DFT results

compound  space group  method  net magnetization [μB/atom]
NaYFe6O8  R-3  r2SCAN  0.00